ordered Sc<sub>0.5</sub>Al<sub>0.5</sub>N in Pmc2<sub>1</sub> by TM → average volume per atom 12 Å³ per atom
zinc blende indium nitride by LDA (VWN) → calculated E<sub>gap</sub> 0.0 eV [experiment: band gap 0.61 eV (zincblende, direct)]